Calculated properties

Q: What does HSE06 give for BaAuPuTe3 in Cmcm?
A: The calculated least direct gap is 1.32 eV.

Task: estimate the r2SCAN result for Fr2Pb2Ge2O7 in P-3m1.
Answer: distance to the next valence band 0.00 eV